| compound | symmetry | method | hyperbolic bandwidth [eV] | avg. Im ε_inter for λ from 800 to 2500 nm |
|---|---|---|---|---|
| Ca2MgIr4Ga3 intermetallic | P-4m2 | r2SCAN meta-GGA | 0.00 | 39 |
| Sc2TaFe intermetallic | P4mm | r2SCAN meta-GGA | 0.00 | 40 |